First-principles data

With HSE06 on r2SCAN geometries, we obtain for an In atom (bonded to 5 O; 3.63 Å from the defect) at interstitial H (charge -1; as H on metal; nearest metals In at 1.9 Å, In at 1.9 Å, In at 3.1 Å, In at 3.3 Å and Zn at 3.4 Å) in amorphous In-Zn mixed oxide with a molar In-to-Zn ratio of 5:1 (remark: such values missed their lab check, which had only other elements; a learned potential made the glass; usually not the lowest form at this charge) a nuclear quadrupole interaction constant C_Q(¹¹⁵In) of 227 MHz.
Calculations on an In atom (bonded to 5 O; 3.58 Å from the defect) at interstitial H (charge -1; as a hydroxyl; nearest metals In at 2.6 Å, Zn at 2.8 Å, In at 2.8 Å, In at 2.9 Å and In at 3.0 Å) in amorphous indium gallium zinc oxide with an atomic ratio of In:Ga:Zn = 3:1:1 with HSE06 on r2SCAN geometries (remark: such values missed their lab check, which had only other elements; a learned potential made the glass; it may ionize in a larger cell; metals trap two of the electrons, and in HSE06 such forms are almost never as stable as charge +1; includes a lasting rearrangement of the glass) yield a nuclear quadrupole interaction constant C_Q(¹¹⁵In) of 239 MHz.
Calculations on an In atom (bonded to 6 O; 3.92 Å from the defect) at interstitial H (charge -1; as H on metal; nearest metals In at 1.8 Å, Zn at 2.7 Å, In at 2.9 Å, In at 3.3 Å and Ga at 3.3 Å) in amorphous indium gallium zinc oxide with an atomic ratio of In:Ga:Zn = 10:1:1 with LAK on r2SCAN geometries (remark: such values missed their lab check, which had only other elements; a learned potential made the glass; the structure isn't a minimum in HSE06; usually not the lowest form at this charge) yield a nuclear quadrupole interaction constant C_Q(¹¹⁵In) of -193 MHz.
With r²SCAN, we obtain for an In atom (neighbours O at 2.08, 2.10, 2.11, 2.14 and 2.63 Å; H at 1.98 Å; nearest metal In at 3.31 Å; 1.98 Å from the defect) at an O vacancy holding two H (charge +2; as one H on metal and a hydroxyl; the missing O was bonded to 3 In and 1 Zn; nearest metals In at 2.1 Å, In at 2.1 Å, In at 2.6 Å, Zn at 2.9 Å and In at 3.2 Å) in amorphous In-Zn oxide (In:Zn = 2:1) (remark: such values missed their lab check, which had only other elements; a learned potential made the glass) a nuclear quadrupole interaction constant C_Q(¹¹⁵In) of 198 MHz and an EFG asymmetry parameter η of 0.79.
Calculations on an In atom (with a share of the trapped electrons; neighbours O at 2.05, 2.10 and 2.13 Å; nearest metal In at 2.75 Å; 1.56 Å from the defect) at an O vacancy with one H 2.5 Å away (charge -1; as H on metal; the missing O was bonded to 3 In; the metals nearest to the vacant site are In at 1.6 Å, In at 1.9 Å, In at 2.2 Å, Ga at 3.2 Å and In at 3.5 Å) in amorphous In-Ga mixed oxide with a molar In-to-Ga ratio of 1:1 with LAK on r2SCAN geometries (remark: such values missed their lab check, which had only other elements; a learned potential made the glass; metals trap two of the electrons, and in HSE06 such forms are almost never as stable as charge +1) yield a nuclear quadrupole interaction constant C_Q(¹¹⁵In) of -271 MHz and an EFG asymmetry parameter η of 0.55.
Calculations on an In atom (bonded to 6 O at 2.09 to 2.36 Å) in amorphous indium gallium zinc oxide with an atomic ratio of In:Ga:Zn = 2:1:3 (quenched structure 5, no defects) with LAK on r2SCAN geometries (remark: such values missed their lab check, which had only other elements; a learned potential made the glass) yield a nuclear quadrupole interaction constant C_Q(¹¹⁵In) of -206 MHz.
With r2SCAN with semicore states, we obtain for an In atom (bonded to 6 O at 2.05 to 2.36 Å) in amorphous indium gallium zinc oxide with an atomic ratio of In:Ga:Zn = 2:3:1 (quenched structure 7, no defects) (remark: such values missed their lab check, which had only other elements; a learned potential made the glass) a nuclear quadrupole interaction constant C_Q(¹¹⁵In) of 297 MHz.
With r²SCAN, we obtain for an In atom (bonded to 6 O; 3.89 Å from the defect) at an O vacancy holding one H (charge -1; as H on metal; the missing O was bonded to 2 In and 1 Ga; nearest metals In at 1.6 Å, Ga at 1.8 Å, In at 2.5 Å, Ga at 3.1 Å and Ga at 3.3 Å) in amorphous In-Ga oxide (In:Ga = 1:2) (remark: such values missed their lab check, which had only other elements; a learned potential made the glass; metals trap two of the electrons, and in HSE06 such forms are almost never as stable as charge +1) a nuclear quadrupole interaction constant C_Q(¹¹⁵In) of -150 MHz and an EFG asymmetry parameter η of 0.31.
With HSE06 on r2SCAN geometries, we obtain for an In atom (bonded to 4 O and 1 H; to 5 O without the defect; 1.99 Å from the defect) at an O vacancy holding one H (charge +1; as H on metal; the missing O was bonded to 2 In and 2 Zn; nearest metals Zn at 1.9 Å, In at 2.1 Å, In at 2.2 Å, Zn at 2.3 Å and Zn at 3.0 Å) in amorphous In-Zn oxide (In:Zn = 1:1) (remark: such values missed their lab check, which had only other elements; a learned potential made the glass) a nuclear quadrupole interaction constant C_Q(¹¹⁵In) of -164 MHz.
With HSE06 on r2SCAN geometries, we obtain for an In atom (bonded to 5 O; 3.96 Å from the defect) at interstitial H (charge -1; as a hydroxyl; nearest metals In at 2.5 Å, In at 2.7 Å, In at 2.8 Å, In at 3.2 Å and In at 3.3 Å) in amorphous In-Ga-Zn oxide (In:Ga:Zn = 4:1:1) (remark: such values missed their lab check, which had only other elements; a learned potential made the glass; metals trap two of the electrons, and in HSE06 such forms are almost never as stable as charge +1; includes a lasting rearrangement of the glass) a nuclear quadrupole interaction constant C_Q(¹¹⁵In) of -328 MHz.
With r2SCAN with semicore states, we obtain for an In atom (bonded to 5 O at 2.04 to 2.21 Å) in amorphous In-Zn mixed oxide with a molar In-to-Zn ratio of 1:3 (quenched structure 5, no defects) (remark: such values missed their lab check, which had only other elements; a learned potential made the glass; the sign means little, as η is near 1) a nuclear quadrupole interaction constant C_Q(¹¹⁵In) of 329 MHz.
With HSE06 on r2SCAN geometries, we obtain for an In atom (with a share of the trapped electrons; neighbours O at 2.18, 2.18, 2.18 and 2.21 Å; nearest metal In at 2.82 Å; 1.88 Å from the defect) at an O vacancy with one H 2.6 Å away (charge -1; as H on metal; the missing O was bonded to 2 In and 1 Ga; the metals nearest to the vacant site are In at 1.4 Å, In at 1.9 Å, Ga at 2.2 Å, In at 3.4 Å and In at 3.4 Å) in amorphous In-Ga oxide (In:Ga = 2:1) (remark: such values missed their lab check, which had only other elements; a learned potential made the glass; metals trap two of the electrons, and in HSE06 such forms are almost never as stable as charge +1) a nuclear quadrupole interaction constant C_Q(¹¹⁵In) of 294 MHz and an EFG asymmetry parameter η of 0.73.
With LAK on r2SCAN geometries, we obtain for an In atom (bonded to 5 O at 2.12 to 2.22 Å) (the lower in coupling of 2 such) in amorphous In-Ga mixed oxide with a molar In-to-Ga ratio of 3:1 (quenched structure 8, no defects) (remark: such values missed their lab check, which had only other elements; a learned potential made the glass) a nuclear quadrupole interaction constant C_Q(¹¹⁵In) of -135 MHz.
Calculations on an In atom (bonded to 6 O; 3.56 Å from the defect) at an O vacancy holding one H (charge -1; as H on metal; the missing O was bonded to 4 Zn; nearest metals Zn at 1.8 Å, Zn at 1.8 Å, Zn at 2.0 Å, Zn at 2.1 Å and Zn at 2.9 Å) in amorphous In-Zn mixed oxide with a molar In-to-Zn ratio of 1:2 with HSE06 on r2SCAN geometries (remark: such values missed their lab check, which had only other elements; a learned potential made the glass; it may ionize in a larger cell; metals trap two of the electrons, and in HSE06 such forms are almost never as stable as charge +1) yield a nuclear quadrupole interaction constant C_Q(¹¹⁵In) of 233 MHz.
With LAK on r2SCAN geometries, we obtain for an In atom (bonded to 6 O at 2.12 to 2.23 Å) in amorphous indium gallium zinc oxide with an atomic ratio of In:Ga:Zn = 3:2:1 (quenched structure 4, no defects) (remark: such values missed their lab check, which had only other elements; a learned potential made the glass) a nuclear quadrupole interaction constant C_Q(¹¹⁵In) of 151 MHz.
Calculations on an In atom (bonded to 6 O at 2.07 to 2.50 Å) in amorphous In-Ga-Zn oxide (In:Ga:Zn = 1:2:1) (defect-free, quenched sample 6) with r2SCAN with semicore states (remark: such values missed their lab check, which had only other elements; a learned potential made the glass) yield a nuclear quadrupole interaction constant C_Q(¹¹⁵In) of 410 MHz.
Calculations on an In atom (bonded to 6 O; 3.26 Å from the defect) at an O vacancy holding one H (charge -1; as H on metal; the missing O was bonded to 1 In and 2 Ga; nearest metals Ga at 1.9 Å, Ga at 2.0 Å, In at 2.3 Å, In at 3.0 Å and Zn at 3.5 Å) in amorphous indium gallium zinc oxide with an atomic ratio of In:Ga:Zn = 2:1:1 with HSE06 on r2SCAN geometries (remark: such values missed their lab check, which had only other elements; a learned potential made the glass; it may ionize in a larger cell; metals trap two of the electrons, and in HSE06 such forms are almost never as stable as charge +1) yield a nuclear quadrupole interaction constant C_Q(¹¹⁵In) of -181 MHz.
Calculations on an In atom (bonded to 6 O at 2.09 to 2.37 Å) (the lower in coupling of 2 such) in amorphous In2O3 (quenched structure 7, no defects) with LAK on r2SCAN geometries (remark: such values missed their lab check, which had only other elements; a learned potential made the glass) yield a nuclear quadrupole interaction constant C_Q(¹¹⁵In) of -236 MHz.
With HSE06 on r2SCAN geometries, we obtain for an In atom (bonded to 6 O; to 7 O without the defect; 3.96 Å from the defect) at an O vacancy with one H 2.7 Å away (charge -1; as H on metal; the missing O was bonded to 1 In and 3 Zn; the metals nearest to the vacant site are Zn at 1.6 Å, Zn at 1.8 Å, In at 2.0 Å, Zn at 2.2 Å and Zn at 3.1 Å) in amorphous indium gallium zinc oxide with an atomic ratio of In:Ga:Zn = 5:1:6 (remark: such values missed their lab check, which had only other elements; a learned potential made the glass; it may ionize in a larger cell; metals trap two of the electrons, and in HSE06 such forms are almost never as stable as charge +1) a nuclear quadrupole interaction constant C_Q(¹¹⁵In) of 222 MHz.
With r²SCAN, we obtain for an In atom (bonded to 5 O and 1 H; to 6 O without the defect; 1.83 Å from the defect) at an O vacancy holding one H (charge -1; as H on metal; the missing O was bonded to 3 In and 1 Zn; nearest metals In at 2.1 Å, In at 2.1 Å, In at 2.4 Å, Zn at 2.4 Å and Zn at 3.0 Å) in amorphous InGaZnO4 (remark: such values missed their lab check, which had only other elements; a learned potential made the glass; it may ionize in a larger cell; metals trap two of the electrons, and in HSE06 such forms are almost never as stable as charge +1) a nuclear quadrupole interaction constant C_Q(¹¹⁵In) of -280 MHz and an EFG asymmetry parameter η of 0.87.